DFT results

Calculations on an In atom (bonded to 5 O at 2.09 to 2.17 Å) in low-density amorphous structure of InGaZnO4 at 5.24 grams per cubic centimetre (defect-free, quenched sample 6) with HSE06 on r2SCAN geometries (remark: such values missed their lab check, which had only other elements; a learned potential made the glass) yield a ¹¹⁵In NQCC (C_Q) of -132 MHz. Calculations on Ru on Au's site at the intrinsic stacking fault on (111) in Au [Fm-3m] with r2SCAN yield a Bader charge of Ru at the site nearest the fault plane of 0.46 e, a nearest-neighbour distance of Ru at the site closest to the fault plane of 2.88 Å, a Bader charge on Ru in the bulk-like region far from the fault of 0.46 e, a d_NN(Ru) far from the fault of 2.88 Å and a V_rel (far from the fault) of -2.6 Å3. Calculations on NbCl5(ads) on a-SiO2, OH site density 4.1 /nm² (coverage 0.69 per nm², intact) with r2SCAN+rVV10 (remark: one small patch, and a learned potential made the glass; the surface is metastable, as it has a lower form) yield a deformation energy of the surface of 0.20 eV, an E_def(adsorbate) of 0.43 eV, an interaction energy (E_int) of the distorted fragments, adsorbate and surface of -1.77 eV, an E_c^nl contribution to E_ads of -0.33 eV, a ΔZPE_ads of 0.02 eV and a highest harmonic vibrational frequency of the adsorbate of 420 cm⁻¹. Calculations on AlMe2Cl adsorbed on hydroxylated monoclinic HfO2(-111), with 2.3 terminal OH and 2.3 bridging OH per nm² (coverage 0.76 per nm², intact) with r2SCAN+rVV10 (remark: not checked against measurements; counts from the monomer, though the vapour can be largely dimers) yield an E_slab+ads − E_slab − E_ads,free of -2.45 eV. With r2SCAN (VASP), we obtain for N interstitial at the (111) intrinsic stacking fault in cubic elemental ruthenium [Fm-3m, cubic] a QTAIM charge of N at the energetically most favorable site in the fault of -1.0 e, a distance from N to its nearest Ru neighbour at the most energetically favourable site in the fault of 1.955 Å, a Bader charge on N in the bulk-like region far from the fault of -1.0 e, a shortest N–Ru bond length far from the fault of 2.022 Å and a V_rel (far from the fault) of 7.4 Å3. Calculations on the reaction AsH3(g) + H* → AsH2* + H2(g) (exchange with a surface group; the two bonds swap partners) at a surface Si atom on Si(110) surface covered with adsorbed hydrogen (1.25 nm² cell) with r2SCAN+rVV10 yield a d(As–Si) at the TS (bond formed) of 2.83 Å, a transition-state interatomic distance of the H–H bond made in the reaction of 0.94 Å, a R(As-H) in the transition-state geometry, bond broken of 1.82 Å, a R(Si-H) in the transition-state geometry, bond broken of 1.82 Å and a lower-bound estimate of the transition structure's imaginary frequency of 899 cm⁻¹. Calculations on the reaction MoCl5* → MoCl4* + Cl* on Mo(110) precovered with 5.3 Cl per nm² (1.12 nm² cell) with harmonic transition-state theory on r2SCAN+rVV10//rev-vdW-DF2 (remark: the same calculation in rev-vdW-DF2 missed its lab check on clean surfaces' barriers; the layer rearranges into a higher form than its reference, and a lower one may exist; the barrier may be too low, as DFT didn't follow the whole path) yield a log10 γ (reaction probability per gas-phase collision with the surface, no blocking by the layer, 300 °C) of 0.0. With r2SCAN+rVV10, we obtain for the fluorinated α-Al2O3(0001) surface bearing 15.3 bridging F/nm², after 0.7 O/nm² were each substituted by 2 F (1.37 nm² cell) (remark: a rebuilt layer, which a real surface needn't reach) a total number of ruptured back bonds in the cell of 2. Calculations on the gas-phase dissociative ionization e⁻ + SnCl2(NMe2)2 → SnCl(NMe2)2⁺ + Cl + 2 e⁻ with PBE0-D3(BJ)//ωB97X-D3(BJ) (remark: not checked against measurements; a ground state's spin is unsure) yield a thermochemical threshold at 0 K of 10.58 eV. With r2SCAN ΔSCF on r2SCAN+rVV10 geometries, we obtain for a surface Ti atom (bonded to 5 N, and to N of the adsorbate; level with the adsorbate-free surface's top heavy atom; one of 2 alike) beside intact adsorbed Zr(NMe2)4 on bare TiN(100) (coverage 0.86 per nm²) (remark: its lab check passed, but had no case like this; its calibration, in a metal, may not carry over) a binding energy of the Ti 2p3/2 photoemission line (zero at the Fermi level, calibrated using one measured line) of 454.91 eV.